Compound & System & Functional & Remark & Result \\
\hline
Ir(111) + 8.8 O nm⁻² (terrace) & etch step *IrO2 + *O → IrO3(g) (the Ir is an adatom, and takes O from the terrace), 1.02 nm² cell & rev-vdW-DF2//r2SCAN+rVV10 & not checked against measurements; its electronic state is in doubt & reaction energy (to the adsorbed products, before desorption) -0.24 eV; reaction energy (to the adsorbed product in its lowest form found) -0.57 eV \\
conversion of adsorbed CHCCHCCHO and adsorbed oxygen into adsorbed CHCCHCCO and adsorbed OH on Rh(100) & - & r2SCAN+rVV10//rev-vdW-DF2 & not checked against measurements & reaction energy (each species adsorbed separately) 0.06 eV \\